Crystal & System & Theory & Remark & Result \\
\hline
nonpolar o-phase (Pbcn) HfO$_{2}$ (111) film with 5 layers of metal ions and vacuum on both sides & Miller indices referred to a 4.9 × 5.7 × 5.2 Å cell, under +3% biaxial strain, clean surfaces & PBEsol on r2SCAN+rVV10 geometries & not checked against measurements & surface formation energy (mean of both faces, relative to the equally strained crystal) 1.35 J m⁻²; relative energy (unstrained monoclinic P21/c bulk taken as zero) 625.0 meV per cation; energy of the equally strained parent crystal relative to the unstrained bulk monoclinic (P21/c) phase 195.9 meV per cation; abs. face-to-face vacuum-level offset 0.00 eV \\
a free-standing (110) film of 6 cation layers cut from tetragonal (P42/nmc) ZrO2 & indexed on a 3.6 × 3.6 × 5.2 Å cell, with 2 H2O taken up on each face per 26 Å² cell & one-shot HSE06 on r2SCAN+rVV10 orbitals and geometries & the same calculation in r2SCAN+rVV10 missed its lab check & surface formation energy (mean of both faces, relative to the crystal and free H2O at 0 K) -0.11 J m⁻²; reaction energy per H$_{2}$O taken up by the bare film (negative if exothermic) -1.566 eV \\